First-principles data

Ca12Fe3InAl4Zr8Si4O48 (C2); r2SCAN+U; density ρ 4.14 g/cc; signed distance to the hull of all other phases (positive above) 4 meV per atom
NaInBr4 (P212121, #19); r2SCAN; density ρ 3.80 g/cc; signed distance to the hull of all other phases (positive above) 23 meV per atom; cohesion energy 2.73 eV per atom
InSb3Te6 (R-3m, #166); rev-vdW-DF2; density ρ 6.40 g/cc; signed distance to the hull of all other phases (positive above) -1 meV per atom; density of states at the Fermi level 0.04 per eV per atom
FeAl (Pm-3m, #221), no spin; r2SCAN; density ρ 6.00 g/cc; cohesion energy 4.20 eV per atom; density of states at the Fermi level 1.361 per eV per atom; vs experiment: FeAl (Pm-3m): density = 5.6 g/cm³
Sc2CdN (P63/mmc, #194); r2SCAN; density ρ 5.28 g/cc; cohesion energy 4.64 eV per atom; density of states at the Fermi level 0.858 per eV per atom
Ni5Pt2 (Cmmm, #65); r2SCAN; density ρ 13.41 g/cc; signed distance to the hull of all other phases (positive above) 3 meV per atom; cohesion energy 5.04 eV per atom; density of states at the Fermi level 1.25 per eV per atom
Ti4BeN2 (Cmcm, #63); PBEsol; density ρ 4.77 g/cc; density of states at the Fermi level 0.39 per eV per atom
In2TiO5 (Pnma, #62); r2SCAN+rVV10; density ρ 6.29 g/cc; signed distance to the hull of all other phases (positive above) -4 meV per atom; cohesion energy 5.52 eV per atom; vs experiment: density = 6.25 g/cm³ (measured density)
LiDyW2O8 (P2/c, #13); r2SCAN+rVV10; density ρ 7.74 g/cc; signed distance to the hull of all other phases (positive above) -21 meV per atom
Sc5Sb4Te (Immm); r2SCAN+rVV10; density ρ 5.55 g/cc; signed distance to the hull of all other phases (positive above) 5 meV per atom; cohesion energy 4.67 eV per atom; density of states at the Fermi level 0.26 per eV per atom
K5GeAs3 (Pnma, #62); r2SCAN; density ρ 2.74 g/cc; signed distance to the hull of all other phases (positive above) -39 meV per atom; cohesion energy 2.42 eV per atom
NiPt2Zn (P4/mmm, #123); r2SCAN; density ρ 15.66 g/cc; signed distance to the hull of all other phases (positive above) 18 meV per atom; cohesion energy 4.74 eV per atom; density of states at the Fermi level 0.54 per eV per atom